{"compound": "c-boron nitride", "system": "substitutional Au impurity at the B site", "method": "DD-RSH-CAM", "remark": "spin-orbit coupling matters here, and is left out; less sure for a partly filled d or f shell", "transition level above valence band (+1/0) [eV]": 2.10, "transition level below conduction band (+1/0) [eV]": 4.44, "transition level above valence band (0/-1) [eV]": 3.13, "transition level below conduction band (0/-1) [eV]": 3.41}
{"compound": "a-GaZnO (Ga:Zn = 2:1)", "system": "Ga atom (bonded to 5 O at 1.84 to 2.07 Å), melt-quench model no. 8, without defects", "method": "DFT (r2SCAN)", "remark": "such values missed their lab check; a learned potential made the glass", "quadrupole coupling C_Q of ⁷¹Ga [MHz]": -7.9, "field-gradient asymmetry η": 0.71}
{"compound": "F diffusion along the coincidence interface of Ru(0001) with Si-terminated 3C-SiC(111)", "system": "matched at 4:3 surface cells, rotated by 30°, SiC strained by 1.4% and 1.4%", "method": "RPBE", "remark": "the same calculation in r2SCAN missed its lab check; an idealized interface; not relaxed in its magnetic state", "migration barrier of the pair of substitutional F and a vacancy on Ru sites (along [2-1-10]) [eV]": 2.41, "migration barrier of the pair of substitutional F and a vacancy on Ru sites (along [01-10]) [eV]": 2.41}
{"compound": "gallium vacancy in the vicinity of the interface between a pseudomorphic Al₀.₂₅Ga₀.₇₅N layer and GaN(0001)", "system": "1.0 Å deep in Al₀.₂₅Ga₀.₇₅N, from interface 2 (N-polar (0001̄) GaN against Al₀.₂₅Ga₀.₇₅N), 4-fold N coordinated", "method": "hybrid DFT (HSE06)", "remark": "one site in one model; this method missed its lab check", "transition level above valence band of Al0.25Ga0.75N (-1/-2) [eV]": 1.97, "transition level below conduction band of Al0.25Ga0.75N (-1/-2) [eV]": 1.74, "transition level above valence band of GaN (-2/-3) [eV]": 2.14, "transition level below conduction band of GaN (-2/-3) [eV]": 1.07, "transition level above valence band of Al0.25Ga0.75N (-2/-3) [eV]": 2.36, "transition level below conduction band of Al0.25Ga0.75N (-2/-3) [eV]": 1.36}
{"compound": "AlAs", "space_group": "F-43m", "system": "in shear on (001) along [110], other stresses relaxed", "method": "HSE06 on r2SCAN geometries", "remark": "on a coarse k-mesh that may miss the band edges", "band gap (at r2SCAN's highest stress) [eV]": 0.07}
{"compound": "β-Si3N4(0001) with 6.0 NH2 and 6.0 NH per nm²", "system": "etch step (*N)2(*NH)Si(NH2) + HBr(g) → (*N)2(*NH)SiBr + NH3(g) (HBr replacing NH2), 1.50 nm² cell", "method": "HSE06-D3(BJ)//r2SCAN+rVV10", "remark": "not checked against measurements; a proton is already shared or passed in the adsorbed state", "adsorption energy before reaction (negative if bound) [eV]": -1.26}
{"compound": "4H-SiC", "space_group": "P63mc", "system": "Cl on C's site next to P on C's site, 4H polytype, charge -1, spin 1/2, on the hexagonal site of C and the quasi-cubic site of C, about C1 symmetry, nucleus: C with 4 Si at 1.83 to 1.89 Å, 1.83 Å from the atom with the most spin", "method": "r2SCAN on HSE06 geometries", "remark": "probably depends on the cell's size; in a test radical the isotropic part was over 25% off the all-electron value", "isotropic ¹³C hyperfine coupling a [MHz]": 32.7, "axial ¹³C hyperfine coupling b (A∥ = a + 2b) [MHz]": 1.97}
{"compound": "SiH₂I₂/GaN(101̄0) adsorption system with a bare substrate", "system": "coverage 1.01 per nm², reacted: split into SiH2I (on Ga and N) and I (on Ga), 1 I-Si bond opened", "method": "r2SCAN+rVV10", "remark": "not checked against measurements; other products may be lower", "reactive adsorption energy from the gas (negative if exothermic) [eV]": -3.57}
{"compound": "interstitial O in amorphous Ga-Zn oxide (Ga:Zn = 1:1)", "system": "at a site where it rests at charge 0 as a peroxide ion, with O bonded to Ga at 1.98 Å, Zn at 2.15 Å, and O bonded to Ga at 1.92 Å, Zn at 1.98 Å, Zn at 2.15 Å", "method": "DFT (r2SCAN)", "remark": "a learned potential made the glass; not checked against measurements, and a related check on crystals missed; a single hole may be bound too weakly; one site in one model", "transition level above valence band (-1/-2) [eV]": 0.55}
{"compound": "the reaction Si2H6* + Cl* → SiH3SiH2* + HCl* on Si-terminated TaSi2(10-12) precovered with 9.2 Cl per nm²", "system": "1.53 nm² cell", "method": "optB88-vdW//rev-vdW-DF2", "remark": "not checked against measurements; the surface itself rearranges; the layer rearranges into a lower form than its reference; it may split as it lands; the layer rearranges into a higher form than its reference, and a lower one may exist; an adsorbed state may be short-lived; the layer has a lower arrangement that the search missed; may include a further rebuilding of the surface; the layer is metastable", "reaction energy (each species adsorbed separately) [eV]": 0.86}
{"compound": "hydroxylated (0001) surface of α-Al₂O₃ with a bridging OH density of 15.3 nm⁻²", "system": "C atom (in C4H12N2Sb; bonded to 3 H and N; one of 4 alike) of the adsorbed product of the step O-H* + Sb(NMe2)3 → O-Sb(NMe2)2* + HNMe2, adsorbed at a surface density of 0.73 × 10¹⁴ per cm²", "method": "r2SCAN ΔSCF on r2SCAN+rVV10 geometries", "remark": "its lab check passed, but had no case like this; the product may have lower forms; less sure, as electrons probably drifted into a level that the hole pulls down", "core-level C 1s binding energy (from the vacuum level of the adsorbate-free surface, calibrated to one measured line) [eV]": 290.12}
{"compound": "zinc-blende gallium monoarsenide", "space_group": "F4̄3m", "system": "vacant As site paired with a substitutional Sn impurity at the Ga site, total magnetization (μB): 0 for q = 0, 1 for q = -1", "method": "HISS", "remark": "the same atoms are lower as another defect; such values missed their lab check", "vertical photoionization energy (electron release from charge -1) [eV]": 0.75, "vertical emission energy if radiative (hole capture at charge -1) [eV]": 0.96}
{"compound": "baddeleyite-type hafnium dioxide", "system": "substitutional Be impurity at the Hf site, spin-1/2 center with charge -1 and roughly C1 symmetry", "method": "r2SCAN on HSE06 geometries", "remark": "this charge is never the stable one", "net spin on all the Be atoms [electrons]": 0.00, "net spin on all the Hf atoms [electrons]": -0.03, "net spin on all the O atoms [electrons]": 1.03}
{"compound": "one Zr atom filling a single Nb vacancy 4.1 Å beneath the Si-terminated (101̄2) facet of NbSi₂", "method": "rev-vdW-DF2", "height of Zr above the clean surface's top atoms [Å]": -4.12, "displacement of Zr from the lattice site [Å]": 0.03, "distance from Zr to the nearest Si [Å]": 2.66, "distance from Zr to the nearest Nb [Å]": 3.20, "Bader charge of Zr [e]": 1.19, "largest displacement of a host atom [Å]": 0.07}
{"compound": "Ba-doped polar orthorhombic Hf₀.₅Zr₀.₅O₂ (Pca2₁) with Ba on 6.25% of cation sites and charge-compensating vacancies on 3.12% of O sites", "system": "film constrained in plane to the (001) net of the polar phase, biaxially strained by -2%, own lowest-energy orientation, alloy modeled by one Hf₁₅Zr₁₅Ba₂O₆₂ SQS", "method": "DFT (PBEsol)", "remark": "not checked against measurements", "shortest edge of the pseudocubic cell [Å]": 4.932, "middle edge of the pseudocubic cell [Å]": 5.180, "longest edge of the pseudocubic cell [Å]": 5.306}
{"compound": "Hf₀.₅Zr₀.₅O₂, tetragonal, S.G. P42/nmc, cation sites 6.25% Sc and 6.25% P", "system": "fully relaxed, single Hf₁₄Zr₁₄Sc₂P₂O₆₄ SQS", "method": "DFT (PBEsol)", "remark": "not checked against measurements; the tetragonal cell is distorted, and is tetragonal only on average", "shortest edge of the pseudocubic cell [Å]": 5.058, "middle edge of the pseudocubic cell [Å]": 5.084, "longest edge of the pseudocubic cell [Å]": 5.167}